Simulation summary

MgCd3SeSTe2 [Pm, no. 6] by LDA -> CBM effective mass 0.09 m_0
Cd3Te2Cl2 [I2_13, no. 199] by r²SCAN -> CBM effective mass 0.20 m_0
InSbS4 [I-4] by PBEsol -> CBM effective mass 0.31 m_0
Ba2SrTeS2 [Cm, no. 8] by r²SCAN (remark: doubtful: two programs disagree under PBEsol) -> CBM effective mass 0.45 m_0
YTeI [P4/nmm] by MS2 -> CBM effective mass 0.43 m_0
YInSe2 [R3m, no. 160] by r²SCAN -> CBM effective mass 0.49 m_0
KCaYF6 [P-6, no. 174] by HSE06 -> CBM effective mass 0.62 m_0
Ag2CdO4 [I4_1/a, no. 88] by r²SCAN -> CBM effective mass 2.50 m_0
Rb2ThAu2Te4 [C2/m] by r²SCAN -> CBM effective mass 0.57 m_0
Li2InAsS4 [I-42m, no. 121] by PBEsol -> CBM effective mass 0.68 m_0
Al3Ga2Sb2As3 [Cm, no. 8] by PBEsol -> CBM effective mass 0.25 m_0
PbGaAlTe4 [P4/nbm] by mTASK -> CBM effective mass 0.11 m_0
KTlI2 [R3m, no. 160] by PBEsol -> CBM effective mass 0.34 m_0
ScGa2AlN4 [P2/m] by r²SCAN -> CBM effective mass 0.30 m_0
Ba2Sr2Ti2Te7Se [P1, no. 1] by PBEsol -> CBM effective mass 1.05 m_0
SrCdF4 [I41/a] by HSE06 -> CBM effective mass 0.55 m_0